Simulation summary

Q: What does GAM give for trigonal TiLi2N2 in P-3m1, no. 164?
A: The theoretical bandgap is 0.83 eV.

Q: What does PET-OMAD-S (machine-learned potential) give for tetragonal AlPdBaSi2 in I-4m2, no. 119?
A: The formation enthalpy is -0.56 eV atom⁻¹.